Relaxed structures from a DFT study of a Ga vacancy near the interface of pseudomorphic Al0.25Ga0.75N on GaN(0001)

They can include metastable forms and reference structures, such as a clean host or a free molecule. Learned potentials proposed many of the starting structures, and made any amorphous part.

A periodic cell (Al40Ga279N320, charge -1, net moment 2 μB), relaxed in HSE06:
639
Lattice="12.7344 11.0283 0 -12.7344 11.0283 0 0 0 25.7721" pbc="T T T"
N -0.001 1.841 0.713
N -4.778 4.595 0.714
N -1.591 4.595 0.714
N 1.589 4.594 0.713
N 4.776 4.594 0.71
N -6.368 7.352 0.669
N -3.184 7.355 0.713
N -0.001 7.352 0.669
N 3.183 7.355 0.713
N 6.367 7.352 0.663
N -11.141 10.108 0.711
N -7.962 10.108 0.712
N -4.774 10.108 0.712
N -1.594 10.108 0.712
N 1.593 10.108 0.712
N 4.772 10.109 0.712
N 7.96 10.109 0.711
N 11.14 10.108 0.71
N -9.552 12.866 0.668
N -6.368 12.868 0.709
N -3.184 12.866 0.664
N -0.001 12.868 0.71
N 3.183 12.866 0.668
N 6.366 12.869 0.713
N 9.55 12.867 0.669
N -4.778 15.622 0.705
N -1.591 15.622 0.707
N 1.589 15.622 0.711
N 4.776 15.622 0.713
N -3.185 18.383 0.705
N -0.001 18.38 0.664
N 3.183 18.382 0.712
Ga -3.184 3.671 1.337
Ga -0.001 3.676 1.349
Ga 3.183 3.67 1.335
Ga -4.781 6.436 1.337
Ga -1.588 6.436 1.337
Ga 1.586 6.436 1.336
Ga 4.78 6.436 1.332
Ga -9.552 9.19 1.347
Ga -6.368 9.185 1.335
Ga -3.184 9.191 1.349
Ga -0.001 9.185 1.336
Ga 3.183 9.191 1.349
Ga 6.367 9.184 1.332
Ga 9.55 9.189 1.344
Ga -11.139 11.95 1.335
Ga -7.964 11.95 1.334
Ga 11.137 11.95 1.334
Ga -4.771 11.95 1.333
Ga -1.598 11.951 1.333
Ga 1.595 11.951 1.335
Ga 4.77 11.95 1.336
Ga 7.963 11.95 1.335
Ga -6.367 14.704 1.344
Ga -3.185 14.699 1.329
Ga -0.002 14.705 1.345
Ga 3.182 14.699 1.335
Ga 6.366 14.705 1.349
Ga -4.78 17.464 1.329
Ga -1.589 17.464 1.329
Ga 1.585 17.464 1.333
Ga 4.779 17.464 1.336
Ga -0.001 20.212 1.333
N -3.185 3.675 3.294
N -0.001 3.676 3.302
N 3.182 3.674 3.292
N -4.778 6.435 3.294
N -1.591 6.435 3.294
N 1.589 6.435 3.293
N 4.776 6.434 3.29
N -9.552 9.19 3.3
N -6.368 9.188 3.293
N -3.185 9.191 3.301
N -0.001 9.189 3.293
N 3.182 9.191 3.301
N 6.366 9.188 3.29
N 9.55 9.19 3.297
N -11.142 11.948 3.292
N -7.962 11.948 3.291
N -4.775 11.948 3.29
N -1.595 11.948 3.291
N 1.593 11.949 3.292
N 4.772 11.949 3.293
N 7.96 11.949 3.292
N 11.14 11.949 3.292
N -6.368 14.704 3.297
N -3.185 14.702 3.287
N -0.001 14.704 3.298
N 3.182 14.703 3.292
N 6.366 14.705 3.302
N -4.778 17.462 3.287
N -1.591 17.463 3.287
N 1.589 17.463 3.291
N 4.776 17.463 3.293
N -0.001 20.216 3.29
Ga -0.001 1.837 3.93
Ga -4.776 4.596 3.932
Ga -1.594 4.596 3.932
Ga 1.592 4.596 3.93
Ga 4.774 4.596 3.928
Ga -6.369 7.353 3.935
Ga -3.185 7.352 3.932
Ga -0.001 7.353 3.935
Ga 3.183 7.351 3.93
Ga 6.367 7.352 3.93
Ga -11.145 10.11 3.93
Ga -7.959 10.11 3.93
Ga -4.778 10.111 3.93
Ga -1.592 10.111 3.931
Ga 1.59 10.111 3.931
Ga 4.776 10.11 3.93
Ga 7.957 10.109 3.928
Ga 11.142 10.109 3.928
Ga -9.552 12.866 3.933
Ga -6.368 12.866 3.928
Ga -3.185 12.867 3.931
Ga -0.002 12.866 3.929
Ga 3.182 12.867 3.934
Ga 6.366 12.866 3.931
Ga 9.55 12.866 3.934
Ga -4.775 15.624 3.926
Ga -1.594 15.624 3.926
Ga 1.591 15.624 3.929
Ga 4.773 15.624 3.931
Ga -3.185 18.379 3.926
Ga -0.002 18.38 3.931
Ga 3.182 18.38 3.93
N -0.001 1.838 5.886
N -4.776 4.596 5.888
N -1.593 4.596 5.888
N 1.591 4.596 5.886
N 4.774 4.595 5.883
N -6.369 7.353 5.889
N -3.185 7.353 5.888
N -0.001 7.353 5.889
N 3.182 7.352 5.885
N 6.366 7.352 5.884
N -11.144 10.109 5.885
N -7.96 10.11 5.886
N -4.777 10.11 5.886
N -1.593 10.11 5.886
N 1.59 10.11 5.886
N 4.775 10.11 5.885
N 7.957 10.11 5.884
N 11.142 10.11 5.883
N -9.552 12.866 5.887
N -6.369 12.866 5.883
N -3.185 12.867 5.885
N -0.001 12.866 5.885
N 3.182 12.867 5.888
N 6.366 12.867 5.886
N 9.55 12.867 5.888
N -4.776 15.624 5.881
N -1.594 15.624 5.881
N 1.591 15.624 5.885
N 4.773 15.624 5.887
N -3.185 18.38 5.881
N -0.002 18.381 5.884
N 3.182 18.38 5.886
Ga -3.185 3.677 6.525
Ga -0.001 3.676 6.525
Ga 3.183 3.676 6.523
Ga -4.777 6.434 6.526
Ga -1.593 6.434 6.526
Ga 1.591 6.433 6.524
Ga 4.775 6.433 6.523
Ga -9.553 9.191 6.525
Ga -6.369 9.192 6.526
Ga -3.185 9.192 6.526
Ga -0.002 9.192 6.526
Ga 3.182 9.191 6.523
Ga 6.367 9.19 6.523
Ga 9.55 9.189 6.522
Ga -11.144 11.947 6.525
Ga -7.96 11.948 6.524
Ga -4.777 11.948 6.524
Ga -1.593 11.949 6.524
Ga 1.589 11.948 6.525
Ga 4.774 11.948 6.524
Ga 7.957 11.947 6.523
Ga 11.142 11.946 6.524
Ga -6.367 14.705 6.522
Ga -3.185 14.706 6.522
Ga -0.002 14.705 6.523
Ga 3.181 14.706 6.525
Ga 6.365 14.705 6.525
Ga -4.776 17.461 6.521
Ga -1.594 17.461 6.522
Ga 1.59 17.462 6.524
Ga 4.773 17.462 6.526
Ga -0.002 20.218 6.523
N -3.185 3.677 8.479
N -0.002 3.676 8.481
N 3.181 3.675 8.476
N -4.777 6.434 8.48
N -1.594 6.434 8.48
N 1.59 6.433 8.478
N 4.774 6.433 8.476
N -9.553 9.191 8.481
N -6.369 9.192 8.48
N -3.185 9.192 8.482
N -0.002 9.192 8.48
N 3.182 9.191 8.479
N 6.366 9.19 8.476
N 9.55 9.19 8.476
N -11.145 11.947 8.478
N -7.96 11.947 8.477
N -4.777 11.948 8.476
N -1.593 11.948 8.478
N 1.59 11.948 8.479
N 4.774 11.949 8.478
N 7.957 11.949 8.476
N 11.141 11.947 8.477
N -6.368 14.704 8.476
N -3.185 14.705 8.473
N -0.002 14.705 8.478
N 3.181 14.706 8.479
N 6.365 14.705 8.482
N -4.776 17.461 8.472
N -1.594 17.461 8.473
N 1.59 17.462 8.477
N 4.773 17.462 8.48
N -0.002 20.218 8.476
Ga -0.002 1.836 9.119
Ga -4.776 4.597 9.119
Ga -1.594 4.596 9.119
Ga 1.592 4.595 9.118
Ga 4.774 4.594 9.115
Ga -6.37 7.354 9.117
Ga -3.185 7.353 9.12
Ga -0.001 7.353 9.116
Ga 3.183 7.351 9.116
Ga 6.369 7.35 9.116
Ga -11.147 10.109 9.12
Ga -7.96 10.111 9.12
Ga -4.778 10.113 9.12
Ga -1.592 10.113 9.12
Ga 1.59 10.111 9.119
Ga 4.775 10.11 9.116
Ga 7.959 10.11 9.114
Ga 11.142 10.108 9.119
Ga -9.552 12.866 9.116
Ga -6.368 12.866 9.119
Ga -3.186 12.869 9.117
Ga -0.003 12.867 9.119
Ga 3.182 12.867 9.116
Ga 6.366 12.865 9.118
Ga 9.55 12.866 9.116
Ga -4.775 15.625 9.118
Ga -1.596 15.625 9.119
Ga 1.589 15.625 9.119
Ga 4.772 15.625 9.119
Ga -3.185 18.378 9.118
Ga -0.004 18.38 9.117
Ga 3.18 18.38 9.119
N -0.002 1.836 11.073
N -4.775 4.598 11.074
N -1.596 4.598 11.074
N 1.593 4.597 11.073
N 4.77 4.593 11.065
N -6.369 7.354 11.069
N -3.185 7.352 11.075
N -0.001 7.353 11.069
N 3.181 7.351 11.069
N 6.368 7.351 11.066
N -11.149 10.109 11.074
N -7.96 10.111 11.074
N -4.78 10.113 11.075
N -1.591 10.112 11.074
N 1.589 10.111 11.075
N 4.775 10.113 11.069
N 7.957 10.114 11.065
N 11.143 10.111 11.07
N -9.554 12.865 11.067
N -6.369 12.864 11.07
N -3.186 12.867 11.066
N -0.002 12.864 11.073
N 3.182 12.868 11.069
N 6.366 12.865 11.073
N 9.55 12.868 11.067
N -4.775 15.625 11.066
N -1.597 15.625 11.068
N 1.591 15.625 11.073
N 4.771 15.626 11.074
N -3.186 18.377 11.066
N -0.004 18.381 11.065
N 3.18 18.378 11.073
Ga -3.185 3.674 11.714
Ga -0.001 3.676 11.702
Ga 3.184 3.672 11.714
Ga -4.78 6.437 11.714
Ga -1.591 6.436 11.714
Ga 1.59 6.434 11.713
Ga 4.776 6.43 11.702
Ga -9.555 9.19 11.704
Ga -6.369 9.191 11.716
Ga -3.186 9.194 11.704
Ga -0.001 9.19 11.715
Ga 3.184 9.19 11.703
Ga 6.37 9.191 11.702
Ga 9.549 9.185 11.708
Ga -11.143 11.947 11.715
Ga 4.772 11.949 11.713
Ga 7.961 11.947 11.714
Ga 11.138 11.945 11.716
Ga -7.961 11.95 11.717
Ga -4.775 11.954 11.719
Ga -1.598 11.953 11.717
Ga 1.591 11.951 11.715
Ga -6.365 14.707 11.708
Ga -3.188 14.706 11.725
Ga -0.007 14.708 11.705
Ga 3.179 14.704 11.715
Ga 6.365 14.705 11.703
Ga -4.77 17.457 11.727
Ga -1.597 17.462 11.725
Ga 1.583 17.464 11.716
Ga 4.774 17.464 11.715
Ga -0.006 20.213 11.719
N -0.002 3.678 13.649
N -9.555 9.189 13.65
N 9.545 9.195 13.639
N -6.375 14.705 13.639
N 0 14.703 13.649
N 6.366 14.707 13.65
N -3.185 3.646 13.673
N 3.178 3.638 13.672
N 4.799 6.444 13.657
N -4.807 6.453 13.674
N -1.563 6.453 13.674
N 1.561 6.451 13.673
N -6.369 9.157 13.674
N -3.185 9.193 13.651
N 0.001 9.156 13.674
N 3.186 9.189 13.651
N 6.369 9.164 13.657
N -11.117 11.962 13.673
N -7.993 11.962 13.672
N -4.748 11.968 13.676
N -1.623 11.965 13.673
N 1.622 11.964 13.674
N 4.745 11.966 13.673
N 7.988 11.971 13.672
N 11.11 11.968 13.672
N -3.183 14.671 13.666
N 3.183 14.67 13.673
N -4.803 17.476 13.673
N -1.565 17.475 13.666
N 1.559 17.478 13.672
N 4.804 17.48 13.674
N -0.007 20.182 13.675
Al 6.379 7.345 14.221
Ga -0.003 1.839 14.291
Ga -4.778 4.597 14.29
Ga -1.59 4.596 14.29
Ga 1.591 4.593 14.29
Ga 4.782 4.587 14.287
Ga 3.189 7.349 14.289
Al -6.369 7.355 14.277
Ga -3.185 7.358 14.291
Al 0.001 7.353 14.276
Ga -11.15 10.104 14.294
Ga -7.965 10.109 14.292
Ga -4.776 10.116 14.294
Ga -1.594 10.113 14.293
Ga 1.596 10.108 14.291
Ga 4.781 10.107 14.289
Ga 7.968 10.106 14.287
Ga 11.128 10.102 14.301
Al -9.554 12.862 14.277
Ga -6.37 12.879 14.302
Al -3.187 12.879 14.288
Ga -0.003 12.871 14.292
Al 3.183 12.867 14.276
Ga 6.368 12.87 14.29
Al 9.551 12.869 14.276
Ga -1.601 15.627 14.297
Ga 1.584 15.623 14.292
Ga 4.774 15.624 14.291
Al -0.015 18.375 14.287
Ga 3.177 18.381 14.293
Ga -4.781 15.632 14.369
Ga -3.196 18.379 14.369
N 6.154 7.476 16.093
N 0.005 1.888 16.247
N -4.806 4.583 16.248
N -1.562 4.583 16.248
N 1.56 4.579 16.247
N 4.792 4.559 16.246
N -6.366 7.351 16.172
N -3.184 7.388 16.248
N 0 7.351 16.171
N 3.178 7.382 16.248
N -11.115 10.089 16.249
N -7.998 10.075 16.247
N -4.746 10.088 16.249
N -1.615 10.082 16.248
N 1.628 10.089 16.248
N 4.748 10.103 16.248
N 7.997 10.113 16.246
N -3.166 12.841 16.176
N -9.561 12.857 16.172
N 0.006 12.897 16.249
N 3.185 12.868 16.171
N 6.369 12.909 16.247
N 9.552 12.882 16.172
N -4.83 15.454 16.23
N -1.558 15.601 16.248
N 1.564 15.6 16.248
N 4.806 15.606 16.248
N 0.025 18.374 16.176
N 3.189 18.408 16.248
N -3.068 18.51 16.231
N 11.127 10.137 16.253
N -6.399 12.862 16.253
Al 0.001 3.682 16.846
Ga 3.179 3.655 16.848
Ga -4.783 6.441 16.85
Ga -1.586 6.441 16.85
Ga 1.58 6.434 16.848
Al -9.559 9.181 16.845
Ga -6.369 9.183 16.848
Al -3.183 9.193 16.845
Ga 0.004 9.181 16.849
Al 3.192 9.187 16.844
Al 9.567 9.181 16.836
Ga -11.143 11.946 16.848
Ga -1.598 11.949 16.848
Ga -4.769 11.963 16.84
Ga 1.6 11.952 16.848
Ga 4.77 11.961 16.848
Ga 7.973 11.962 16.849
Al -6.351 14.692 16.836
Ga -3.22 14.724 16.83
Al -0.01 14.707 16.843
Ga 3.181 14.698 16.849
Al 6.367 14.709 16.846
Ga -1.631 17.479 16.83
Ga 1.583 17.462 16.848
Ga 4.783 17.466 16.849
Ga -0.015 20.201 16.84
Ga -3.184 3.676 16.85
Ga 4.763 6.391 16.866
Ga 6.397 9.223 16.866
Ga -7.979 11.933 16.85
Ga 11.142 11.969 16.851
N -0.001 3.681 18.741
N -9.554 9.185 18.74
N -3.182 9.189 18.739
N 3.187 9.19 18.739
N 9.556 9.213 18.744
N -6.384 14.686 18.744
N 0.003 14.7 18.74
N 6.368 14.708 18.74
N -3.184 3.645 18.81
N 3.178 3.635 18.81
N 4.798 6.445 18.812
N -4.807 6.454 18.809
N -1.56 6.454 18.809
N 1.556 6.451 18.808
N -6.369 9.151 18.808
N 0.004 9.15 18.808
N 6.368 9.165 18.812
N -11.115 11.965 18.809
N -8.002 11.955 18.812
N -4.744 11.962 18.807
N -1.618 11.958 18.81
N 1.628 11.964 18.808
N 4.744 11.972 18.808
N 7.992 11.973 18.81
N 11.111 11.98 18.813
N -3.173 14.654 18.807
N 3.185 14.667 18.809
N -1.546 17.475 18.807
N 1.566 17.476 18.811
N 4.81 17.479 18.809
N -0.002 20.181 18.807
N -4.809 17.48 19.049
Ga 0.001 1.85 19.412
Ga -4.783 4.594 19.412
Ga -1.585 4.594 19.412
Ga 1.585 4.59 19.411
Ga 4.783 4.579 19.414
Al -6.367 7.353 19.41
Ga -3.184 7.362 19.411
Al -0.001 7.352 19.41
Ga 3.175 7.36 19.411
Al 6.323 7.378 19.415
Ga -11.14 10.102 19.406
Ga -7.97 10.099 19.41
Ga -4.769 10.107 19.406
Ga -1.596 10.104 19.409
Ga 1.599 10.106 19.409
Ga 4.765 10.115 19.411
Ga 7.975 10.111 19.414
Ga 11.141 10.116 19.406
Al -9.555 12.861 19.41
Ga -6.374 12.861 19.405
Al -3.18 12.862 19.4
Ga 0 12.874 19.407
Al 3.183 12.869 19.409
Ga 6.369 12.878 19.411
Al 9.552 12.872 19.411
Ga -4.781 15.572 19.374
Ga -1.589 15.62 19.398
Ga 1.583 15.618 19.408
Ga 4.781 15.62 19.41
Ga -3.144 18.409 19.374
Al 0.003 18.377 19.4
Ga 3.183 18.385 19.41
N -6.367 7.351 21.301
N -0.001 7.352 21.302
N 6.355 7.359 21.306
N -9.553 12.865 21.302
N -3.183 12.86 21.297
N 3.184 12.867 21.301
N 9.55 12.87 21.303
N 0.003 18.381 21.297
N 0.001 1.878 21.373
N -4.808 4.578 21.372
N -1.56 4.578 21.372
N 1.559 4.577 21.372
N 4.804 4.575 21.374
N -3.184 7.389 21.371
N 3.181 7.39 21.37
N -11.11 10.091 21.369
N -7.992 10.087 21.372
N -4.743 10.088 21.369
N -1.623 10.087 21.37
N 1.625 10.09 21.37
N 4.742 10.094 21.37
N 7.99 10.095 21.374
N 11.113 10.096 21.37
N -6.37 12.897 21.37
N 0.001 12.902 21.37
N 6.367 12.906 21.371
N -4.81 15.595 21.362
N -1.558 15.603 21.367
N 1.56 15.603 21.37
N 4.808 15.605 21.371
N -3.177 18.424 21.362
N 3.185 18.416 21.371
Ga -4.778 17.462 21.949
Ga -3.184 3.67 21.973
Al 0 3.677 21.974
Ga 3.182 3.665 21.972
Ga -4.783 6.438 21.973
Ga -1.585 6.438 21.973
Ga 1.583 6.437 21.973
Ga 4.777 6.433 21.974
Al -9.552 9.189 21.972
Ga -6.367 9.181 21.97
Al -3.184 9.19 21.972
Ga 0 9.182 21.971
Al 3.183 9.191 21.973
Ga 6.368 9.188 21.974
Al 9.553 9.192 21.967
Ga -11.136 11.95 21.971
Ga -7.968 11.948 21.97
Ga -4.768 11.95 21.966
Ga -1.6 11.951 21.967
Ga 1.599 11.952 21.97
Ga 4.767 11.954 21.972
Ga 7.967 11.955 21.973
Ga 11.136 11.954 21.971
Al -6.367 14.7 21.967
Ga -3.183 14.694 21.96
Al -0.002 14.704 21.968
Ga 3.182 14.697 21.971
Al 6.367 14.706 21.974
Ga -1.584 17.465 21.96
Ga 1.583 17.465 21.968
Ga 4.782 17.466 21.972
Ga 0 20.209 21.967
N -3.184 3.638 23.931
N 3.182 3.636 23.931
N -0.001 3.677 23.869
N -4.81 6.453 23.931
N -1.558 6.454 23.931
N 1.557 6.453 23.931
N 4.807 6.452 23.931
N -9.552 9.19 23.867
N -6.368 9.15 23.93
N -3.184 9.19 23.867
N 0 9.15 23.93
N 3.183 9.19 23.867
N 6.366 9.153 23.931
N 9.55 9.192 23.864
N -11.11 11.967 23.93
N -7.995 11.966 23.93
N -4.742 11.966 23.927
N -1.626 11.966 23.928
N 1.626 11.967 23.929
N 4.741 11.968 23.93
N 7.993 11.969 23.931
N 11.108 11.969 23.93
N -6.369 14.703 23.864
N -3.184 14.663 23.924
N 0 14.703 23.865
N 3.184 14.665 23.93
N 6.367 14.705 23.869
N -4.811 17.481 23.916
N -1.557 17.481 23.924
N 1.557 17.481 23.928
N 4.81 17.481 23.93
N 0 20.179 23.928
Ga -0.001 1.843 24.53
Ga -4.78 4.593 24.532
Ga -1.588 4.593 24.532
Ga 1.587 4.593 24.532
Ga 4.78 4.591 24.528
Al -6.368 7.352 24.54
Ga -3.184 7.358 24.531
Al -0.001 7.353 24.541
Ga 3.183 7.357 24.531
Al 6.369 7.351 24.533
Ga -11.14 10.106 24.529
Ga -7.964 10.106 24.529
Ga -4.772 10.107 24.529
Ga -1.597 10.107 24.529
Ga 1.596 10.107 24.53
Ga 4.77 10.108 24.531
Ga 7.964 10.107 24.529
Ga 11.138 10.107 24.527
Al -9.552 12.865 24.539
Ga -6.368 12.87 24.526
Al -3.184 12.866 24.535
Ga -0.001 12.871 24.527
Al 3.183 12.867 24.54
Ga 6.367 12.872 24.531
Al 9.551 12.867 24.541
Ga -4.78 15.621 24.52
Ga -1.589 15.621 24.523
Ga 1.586 15.621 24.528
Ga 4.779 15.621 24.531
Ga -3.185 18.384 24.52
Al -0.001 18.38 24.535
Ga 3.182 18.385 24.529
